According to r²SCAN+rVV10, Ag3 Na3 Sb2 (R-3m) has a hole mass (in the ab plane) of 0.54 m_e and a hole mass (along c) of 0.95 m_e.